First-principles data

r²SCAN run on Be6 Cu7 (P4/m, No. 83) finished: bulk modulus = 156 GPa
r²SCAN+rVV10 run on YOI (yttrium oxyiodide) (Pnma, No. 62) finished: shear modulus = 25 GPa, Young's modulus = 63 GPa